DFT results

MACE-MPA-0 (machine-learned potential) gives Ru substituting for Cu in L12 AuCu3 (space group Pm-3m) (1 in 24) a ΔE_sub of 1.3 eV.
rev-vdW-DF2 predicts that the (100) facet of TiPdAu2 (space group Pmmn, no. 59) (9.4 Å thick film) (remark: doubtful: it includes the strain energy of another functional's geometry) has a γ_surf of 1.6 J/m^2.
r2SCAN meta-GGA predicts that Lu substituting for Sn (10-fold site) in Pt2Sn3 (space group P6_3/mmc, no. 194) (with 16.7% lutetium) has a lattice parameter a of 4.392 Å, a c of 13.05 Å, an average distance from the impurity site to the 10 nearest atoms of 3.074 Å and an atomic volume change ΔΩ/Ω0 of 0.906 %.
WC predicts that the (0001) facet of Cu6Al (space group R-3m, no. 166) (14.3 Å thick film) has a density of states N(E) averaged over approximately EF ± 0.2 eV of 0.336 states/eV per atom.